Formula, Case, Method, Remark, Result
"SiH3CH3 on CoSi2(111), Si termination, precovered with 3.4 (EtCp) per nm²", supercell area of 1.49 nm², rev-vdW-DF2, this method missed its lab check on clean surfaces; the layer has a lower arrangement that the search missed, adsorption energy (negative if bound) -0.32 eV
"fluorinated α-Al2O3(0001), with 15.3 F per nm²", "ligand transfer F* + CH3COCl → Cl* + CH3COF, which hands Cl to a top Al atom (originally bonded to 3 O and 3 F), 1.37 nm² cell", HSE06-D3(BJ)//r2SCAN+rVV10, not checked against measurements; a surface atom is also pulled from its site, "reaction energy (from the separated reactants to the adsorbed products, before desorption) 2.11 eV"
amorphous In-Ga-Zn oxide (In:Ga:Zn = 1:1:4), "Zn atom (neighbours O at 1.92, 1.93, 1.97 and 1.99 Å; nearest metal Ga at 3.14 Å; 2.4 Å from the defect) at interstitial H (charge +1; as a hydroxyl; nearest metals Zn at 2.4 Å, Ga at 2.4 Å, Zn at 2.6 Å, In at 2.7 Å and Ga at 3.3 Å)", DFT (r2SCAN), "not checked against measurements; a learned potential made the glass; includes a lasting rearrangement of the glass; without the cell's charged background, about 0.2 eV higher per unit of positive charge; with the core hole its sign may differ", initial-state Zn 1s binding-energy shift (relative to its element's mean in the defect-free film) 0.07 eV; initial-state Zn 1s binding-energy shift (relative to the same atom without the defect) 0.54 eV
cerium-doped R3m InGaZnO4 with a dopant concentration of 1.4×10²¹ cm⁻³ (11.1% of the indium sites), "gallium and zinc occupying different crystal layers, neutral dopant superlattice, r2SCAN cell parameters of the undoped host, SOC excluded", DFT (r2SCAN), "the same calculation in HSE06 missed its lab check; dopant states pin the Fermi level, so the carrier count is an estimate", Fermi level above the valence band edge 2.623 eV; rise of the absorption edge 0.881 eV; optical effective mass of the electrons 0.362 m_e; unscreened plasma energy 1.33 eV